Simulation summary

bare MgO(100), ordered monolayer of the alcohol C8H18O (R-OH → RO* + H*, R = octyl, H* on a surface anion)
functional: BEEF-vdW on rev-vdW-DF2 geometries
remark: not checked against measurements; a small difference, which magnifies errors; at one density or more, protons moved, so the layer isn't quite the equation's product
incremental reaction energy per added molecule (3.25 → 3.79 nm⁻², negative if exothermic): -0.7 eV
incremental reaction energy per added molecule (3.79 → 4.55 nm⁻², negative if exothermic): -1.5 eV

gaseous Co(OAc)3, name: tris(acetato)cobalt
functional: ωB97M-V//ωB97X-D3(BJ)
Co 3d weight in the hole orbital created by vertical ionization: 90 %
O 2p weight in the hole orbital created by vertical ionization: 9 %
r.m.s. radius of the orbital that loses an electron on vertical ionisation: 0.9 angstrom

PH3 adsorbed on chlorinated α-Al2O3(0001) bearing 5.1 terminal Cl and 5.1 bridging OH per nm², molecular adsorbate, areal density 0.73 nm⁻²
functional: r2SCAN+rVV10
remark: not checked against measurements
Ead (negative values indicate attraction to the surface): -0.43 eV

reaction Si3H8* → SiH3SiH2SiH2* + H* on Si-terminated C54-TiSi2(111) precovered with 3.9 (Cp) per nm², 1.82 nm² surface supercell
functional: r2SCAN+rVV10//rev-vdW-DF2
remark: the same calculation in rev-vdW-DF2 missed its lab check on clean surfaces' barriers; the layer has a lower arrangement that the search missed; the barrier may be too high, as the path starts above the reactants' lowest state; the barrier may be too low, as DFT didn't follow the whole path
saddle-point energy with respect to the gaseous reactant: 1.35 eV